- O-precovered Ru(0001) (θ = 0.25 ML, hcp hollows, 2×2 structure), tricarbonyl(trimethylenemethane)ruthenium adsorbed on a full inhibitor layer of (dimethylamino)trimethylsilane (bound by SiMe3(NMe2) → SiC3H9* + C2H6N*; 1.1 per nm²), 1.76 nm² cell: r2SCAN+rVV10 (remark: the inhibitors move aside, over an unknown barrier) minimum interatomic distance between C of the adsorbed molecule and Ru of the substrate surface 2.14 Å, height of the precursor Ru atom above the topmost heavy atom of the undisturbed layer -1.7 Å, Bader net charge of the adsorbate -1.25 e